Formula & Method & Remark & Result \\
\hline
ML HfS$_2$ on a NbS$_2$ electrode & r2SCAN+rVV10 with HSE06 band edges & this method failed a lab check: a barrier's change between two contacts, against spectra & barrier height Φ$_{Bn}$ 1.28 eV; barrier height Φ$_{Bp}$ 0.769 eV \\
tetragonal HfO$_2$ (001)/tetragonal BaSe$_3$ (001) & r2SCAN+rVV10 & - & work per unit area to separate the interface into two free surfaces 0.589 J/m²; minimum distance across the interface d$_{min}$ 2.51 Å; interface dipole Δ 0.0695 eV \\
I41/amd Sn(100) on Pa-3 PdSb2(110) & r2SCAN+rVV10 & - & work per unit area to separate the interface into two free surfaces 1.53 J/m²; minimum distance across the interface d$_{min}$ 2.65 Å; contact potential difference Φ(film) − Φ(substrate) -0.359 eV \\
cubic Al (110)/cubic ZnS (110) & r2SCAN+rVV10 & - & minimum distance across the interface d$_{min}$ 2.31 Å; interface dipole Δ -0.387 eV \\
rhombohedral TlBiS$_2$ (0001)/rhombohedral Al$_2$O$_3$ (0001) & r2SCAN+rVV10 & - & work per unit area to separate the interface into two free surfaces 0.583 J/m²; minimum distance across the interface d$_{min}$ 2.36 Å; interface dipole Δ -0.0611 eV \\
tetragonal CdZnTe$_2$ (001) [zincblende (100)]/cubic NaCl (100) & r2SCAN+rVV10 & - & work per unit area to separate the interface into two free surfaces 0.221 J/m²; minimum distance across the interface d$_{min}$ 2.59 Å; interface dipole Δ 1.08 eV \\
1L-antimonene/1L-PtTeSe & r2SCAN+rVV10 with HSE06 band edges & - & barrier height for electrons going from the bottom layer to the top layer 0.783 eV \\
Ru contact to ZnTe (110) & r2SCAN with HSE06 band edges & this method failed a lab check: a barrier's change between two contacts on one III–V crystal; this method failed a lab check: a barrier's change between two nitrides or other such compounds on Si or Ge & barrier height Φ$_{Bn}$ 1.33 eV; barrier height Φ$_{Bp}$ 0.629 eV \\